DFT results

Compound	Space group	Functional	Remark	Enthalpy of mixing ΔH_mix with respect to pure Fd-3m germanium and Fd-3m silicon [meV/atom]
Si5Ge3	P-43m, No. 215	DFT (LDA)	doubtful: it includes the strain energy of another functional's geometry	8.845